Sr7Cu16SnO24 [Pmm2] was studied in r²SCAN+U, where its magnetic moment equals 0.00 μ_B/atom. The (001) surface of CsSc13Hf2Se12S12 [P2/m] was studied in r²SCAN+rVV10, where its VBM depth below vacuum equals 4.80 eV. Li2Mg6HfW3O18 [P3] was studied in r²SCAN+U, where its magnetic moment equals 0.00 μ_B/atom. Within DFT (r2SCAN), the Co3Al3Si(01-12) surface [R-3m] is found to have an E_surf of 1.97 J m⁻². CaIr2Si2 [Pnma] was studied in DFT (r2SCAN), where its calculated density equals 8.78 g/cm^3, its formation energy ΔEcp relative to the most competing phases equals 164 meV per atom, its energy of cohesion equals 5.99 eV/atom and its DOS at EF equals 0.44 per eV per atom. MgHgGe2P4 [I-4] was studied in r²SCAN+rVV10, where its volume per atom equals 22.0 Å³/atom. Within hybrid DFT (HSE06), Zn7Al22O40 [P1] is found to have a theoretical Eg^dir of 5.41 eV. HgZnGa3As3Se2 [Cm] was studied in r²SCAN+rVV10, where its modulus of rigidity (G) equals 34 GPa and its tensile modulus equals 87 GPa. TiCuSi [P4/nmm] was studied in DFT (r2SCAN), where its volume per atom equals 13.7 Å³/atom. the Rh2O3(II)-type Cr2O3(100) surface was studied in DFT (r2SCAN) (remark: on (100), next to Cr and O), where its r2SCAN H2(g) dissociative chemisorption barrier equals 0.34 eV, its r2SCAN activation energy for dissociation of adsorbed H2 equals 0.60 eV, its transition-state energy ETS for dissociative adsorption of H2 (r²SCAN) equals 0.34 eV and its EFS(H2 dissociation, adjacent fragments, r²SCAN) equals -0.09 eV. KBiO(SO4) [P-1] was studied in DFT (r2SCAN), where its volume per atom equals 16.1 Å³/atom. Experimentally, GaSb0.25As0.75 (alloy, F-43m) has a band gap of 1.08 eV (film, 300 K, photoemission). ordered GaSb0.25As0.75 [P-43m] was studied in hybrid DFT (HSE06), where its theoretical band gap equals 0.83 eV. RbSr3Cu11CoO16 [Cm] was studied in hybrid DFT (HSE06) (remark: the magnetic order is undecided), where its maximum local moment m_max equals 1.69 μ_B and its net magnetization equals 0.03 T. Pt2GeAsS2 [P21] was studied in DFT (r2SCAN), where its calculated density equals 9.51 g/cm^3, its energy of cohesion equals 4.54 eV/atom and its DOS at EF equals 0.37 per eV per atom. Within DFT (r2SCAN), the GaZr2AsS2(001) surface [P-4m2] is found to have a work function φ of 4.70 eV. Within r²SCAN+rVV10, the Cd4(BH4)I7(21-30) surface [P3m1] is found to have an E_surf of 0.24 J m⁻². Within r²SCAN+rVV10, K5Bi4SbS10 [R-3m] is found to have an E_f of -0.92 eV/atom. Within DFT (r2SCAN), C15b Laves phase CaMgNi4 is found to have a bulk modulus B0 of 117 GPa. Within DFT (r2SCAN), CaLa3Al6Th2O18 [C2] is found to have a calculated density of 7.05 g/cm^3, an energy of cohesion of 6.82 eV/atom and a DOS at EF of 0.125 per eV per atom. Within hybrid DFT (HSE06), In2P3N7 [P-42_1m] is found to have a theoretical band gap of 2.93 eV. Within DFT (r2SCAN), the CoScCrO4(110) surface [Imma] is found to have an E_surf of 1.34 J m⁻². Pt2SiP6 [P2_1/c] was studied in DFT (r2SCAN), where its theoretical band gap equals 0.82 eV. PdTiCl6 [Fdd2] was studied in DFT (r2SCAN), where its volume per atom equals 27.7 Å³/atom. SrTeSe3 [P2_12_12_1] was studied in r²SCAN+rVV10, where its calculated density equals 5.46 g/cm^3, its formation energy ΔEcp relative to the most competing phases equals 17 meV per atom and its energy of cohesion equals 3.49 eV/atom. Within DFT (r2SCAN), Ta2VCdP2S2 [R-3m] (NM calculation) is found to have a theoretical band gap of 0.00 eV. the Zn2NiRe2TeO14(0001) surface [P-31c] was studied in HSE06, as a correction to r²SCAN+rVV10, where its HSE06 ionization potential equals 10.17 eV and its E_vac − EC (HSE06) equals 7.36 eV. Within r²SCAN+U+rVV10, the (VO)2(SO4)2·H2O(001) surface [P-1] (remark: may be polar) is found to have an E_surf of 0.66 J m⁻². VRe4B3 [I4/mcm] was studied in DFT-PBEsol, where its theoretical band gap equals 0.00 eV. Sr3MgTa2O9 [P2_1/c] was studied in DFT (r2SCAN), where its modulus of rigidity (G) equals 82 GPa and its tensile modulus equals 209 GPa. Zn4Fe2O7 [P2_1/m] was studied in r²SCAN+U, where its calculated density equals 3.07 g/cm^3 and its formation energy ΔEcp relative to the most competing phases equals 179 meV per atom. Within r²SCAN+rVV10, SbO(PO4) [P4/n] is found to have a modulus of rigidity (G) of 104 GPa and a tensile modulus of 247 GPa. The (113) surface of La4Cu4O4SeS3 [P4mm] was studied in DFT (r2SCAN), where its E_surf equals 0.78 J m⁻².